r²SCAN gives cleavage fracture on (100) planes in AlTi (P4/mmm, No. 123) (CuAu I-type structure) (remark: this method missed its lab check; r2SCAN probably overstates the clean faces' magnetism; leaves out plastic flow and lattice trapping) a Griffith fracture toughness K_Ic (min. over crack front orientations) of 0.76 MPa m^0.5 and a Griffith fracture toughness K_Ic (max. over crack front orientations) of 0.82 MPa m^0.5.